optB86b-vdW predicts that PbTe3 [P21/m] has a barrier to sliding of 25.01 meV/Å² and a barrier to sliding, at the harder gap if there are two of 25.01 meV/Å².

a hydrogen-like model (on r2SCAN's band mass) predicts that interstitial Cu in wurtzite ZnO [P63mc] (remark: a hydrogen-like estimate) has a defect's donor level, below the conduction-band bottom of 0.03 eV.